DFT results

beta-Ga₂O₃ (C2/m), oxygen-site chlorine, on the 4i site with 3 Ga neighbours at a mean 1.91 Å | DD-RSH-CAM | d_min(Cl–Ga), q = +1: 2.28 Å | off-center displacement of Cl (charge state +1): 0.42 Å
net reaction RhF₆(gas) + 3 CH₃CH(CH₃)OH(gas) → Rh(solid) + 3 CH₃C(CH₃)O(gas) + 6 HF(gas) | ωB97M-V with measured sublimation enthalpies (remark: this method missed its lab check) | reaction enthalpy at 298 K: -8.70 eV
gas-phase reaction TiBr4 + H2 → TiHBr3 + HBr | CCSD(T)//PBE0-D3(BJ) (remark: not checked against measurements) | Δ‡H (one step, 298 K, from separated reactants): 176.6 kJ mol⁻¹
free-standing (111) slab of cubic (Fm-3m) ZrO₂ with 5 cation layers, at -3% biaxial strain, bare, held to its symmetry | r2SCAN+rVV10 (remark: not checked against measurements; keeps its phase only while its symmetry is held) | surface stress f along the 6.97 Å cell axis (f > 0 for tension): 5.90 N/m | surface stress σ_s perpendicular to the 6.97 Å cell vector (negative if compressive): 5.89 N/m | shear surface stress along the 6.97 Å cell edge (absolute value): 0.01 N/m
SiO₂(101) (α-cristobalite) with a surface hydroxyl density of 4.9 nm⁻² in the form of single silanols, etch step (*O)3Si(OH) + H2O(g) → (*O)2Si(OH)2 + *OH (H2O breaking the Si-O back bond), 1.63 nm² cell | RPBE//r2SCAN+rVV10 (remark: not checked against measurements) | adsorption energy before reaction (negative if bound): -0.39 eV | reaction energy from the separated reactants to the product: 1.08 eV | ΔE_rxn (separated reactants → product, most favourable site found): 0.31 eV
amorphous InGaZnO4, Zn atom (neighbours O at 1.92 and 2.00 Å; H at 1.62 and 1.67 Å; nearest metal Ga at 3.01 Å; 1.62 Å from the defect) at an O vacancy holding two H (charge +1; as two H on metals; the missing O was bonded to 1 Ga and 2 Zn; nearest metals Zn at 1.7 Å, Zn at 2.6 Å, Ga at 3.5 Å, Zn at 3.5 Å and Zn at 3.5 Å) | HSE06 on r2SCAN geometries (remark: a learned potential made the glass; this form is never the stable one in HSE06) | s-orbital spin population in the atom's PAW sphere: -0.018 electrons | l = 1 projected spin population in the atom's PAW augmentation sphere: 0.049 electrons | d contribution to the atomic spin moment inside the PAW sphere: 0.049 electrons
Ti(NO₃)₄ in the solid state, molecular crystal, space group P21/c, 4 formula units per primitive cell | PBE0-D4//rev-vdW-DF2 (remark: the same calculation in rev-vdW-DF2 missed its lab check on differences between like compounds; melting and decomposition are ignored) | decimal logarithm of the saturated vapour pressure in Pa at -50 °C: 0.9 | decimal logarithm of the saturated vapour pressure in Pa at 0 °C: 3.6 | decimal logarithm of the saturated vapour pressure in Pa at 25 °C: 4.6 | decimal logarithm of the saturated vapour pressure in Pa at 50 °C: 5.5 | temperature for a sublimation pressure of 1 Torr: 243 K
the reaction BN* → B* + N* on Al-terminated Al3Ta(110) | rev-vdW-DF2 | B-N bond length in the transition state (breaking bond): 2.41 Å | rigid-slab imaginary frequency at the first-order saddle point, given as a positive number: 160 cm-1 | ZPE(TS) − ZPE(reactant state): -0.07 eV